DFT results

r²SCAN+rVV10 run on hydrogenated a-SiC containing 42 atom % H (Si40C44H60 supercell), reaction Si-Si + H2O → Si-OH + H-Si of one molecule with one Si-Si bond, at one 2.39 Å bond picked for a low transition state, with the attacked Si bonded to 2 C and 2 Si, and the leaving Si to 1 H, 2 C and 1 Si at angles of 98°, 116° and 116° to the bond, at the transition state (remark: the glass is a bond-switching model) finished: QTAIM charge of the attacked Si center = 2.01 e, QTAIM charge of the leaving Si atom = 1.68 e, Bader charge q of the O from the incoming molecule = -1.38 e, QTAIM charge of the transferred H atom = 0.51 e
r²SCAN+rVV10 run on H12Si108 model of a-Si:H with 10% H, reaction Si-H + HF → Si-F + H2 of one molecule with one Si-H bond, at one 1.5 Å bond picked for a low product, with the attacked Si bonded to 1 H and 3 Si, and the leaving H to 1 Si, in the product (remark: a learned potential made the glass) finished: QTAIM charge of the attacked Si center = 0.84 e, Bader charge q of the F from the incoming molecule = -0.89 e
r²SCAN+rVV10 run on silicon-rich hydrogenated amorphous silicon nitride (SiN:H) with 13% H (modelled as Si52N56H16), reaction Si-Si + HF → Si-F + H-Si of one molecule with one Si-Si bond, at one 2.33 Å bond picked as typical, with the attacked Si bonded to 3 N and 1 Si, and the leaving Si to 2 N and 2 Si at angles of 102°, 111° and 134° to the bond, with the molecule beside it, before it reacts (remark: the glass is a bond-switching model) finished: QTAIM charge of the attacked Si center = 2.47 e, QTAIM charge of the leaving Si atom = 1.44 e, Bader charge q of the F from the incoming molecule = -0.82 e, QTAIM charge of the transferred H atom = 0.74 e
r²SCAN+rVV10 run on Si44N62H26 supercell representing amorphous SiN:H with 20 at% H, reaction Si-H + HBr → Si-Br + H2 of one molecule with one Si-H bond, at one 1.47 Å bond picked as typical, with the attacked Si bonded to 1 H and 3 N, and the leaving H to 1 Si, in the product (remark: the glass is a bond-switching model) finished: QTAIM charge of the attacked Si center = 2.97 e, Bader charge q of the Br from the incoming molecule = -0.70 e
r²SCAN+rVV10 run on amorphous Si36N22C28H54 (SiCN:H, [H] = 39 at.%), reaction Si-H + NH3 → Si-NH2 + H2 of one molecule with one Si-H bond, at one 1.49 Å bond picked for a low transition state, with the attacked Si bonded to 1 H, 1 N and 2 C, and the leaving H to 1 Si, at the transition state (remark: the glass is a bond-switching model; the highest of 2 saddles) finished: QTAIM charge of the attacked Si center = 2.86 e, QTAIM charge of the leaving H atom = -0.66 e, Bader charge q of the N from the incoming molecule = -1.42 e, QTAIM charge of the transferred H atom = 0.48 e
r²SCAN+rVV10 run on hydrogenated amorphous silicon carbonitride (SiCN:H) with 21% H (modelled as Si46N32C26H28), reaction Si-N + HF → Si-F + H-N of one molecule with one Si-N bond, at one 1.79 Å bond picked for a low product, with the attacked Si bonded to 1 H and 3 N, and the leaving N to 3 Si at angles of 89° and 120° to the bond, in the product (remark: the glass is a bond-switching model) finished: QTAIM charge of the attacked Si center = 3.05 e, QTAIM charge of the leaving N atom = -2.01 e, Bader charge q of the F from the incoming molecule = -0.87 e, QTAIM charge of the transferred H atom = 0.45 e
r²SCAN+rVV10 run on SiO2 in the amorphous state, reaction Si-O + HCl → Si-Cl + H-O of one molecule with one Si-O bond, at one 1.63 Å bond picked for a low product, with the attacked Si bonded to 4 O, and the leaving O to 2 Si at an angle of 143° to the bond, in the product (remark: a learned potential made the glass) finished: QTAIM charge of the attacked Si center = 3.20 e, QTAIM charge of the leaving O atom = -1.45 e, Bader charge q of the Cl from the incoming molecule = -0.75 e, QTAIM charge of the transferred H atom = 0.66 e
r²SCAN+rVV10 run on organosilicate glass (SiCOH) with two methyl groups to three Si (modelled as Si27C18O45H54), reaction Si-O + H2 → Si-H + H-O of one molecule with one Si-O bond, at one 1.64 Å bond picked as typical, with the attacked Si bonded to 3 O and 1 C, and the leaving O to 2 Si at an angle of 134° to the bond, at the transition state (remark: the glass is a bond-switching model) finished: QTAIM charge of the attacked Si center = 3.07 e, QTAIM charge of the leaving O atom = -1.52 e, QTAIM charge of the molecule's attacking H atom = -0.63 e, QTAIM charge of the transferred H atom = 0.57 e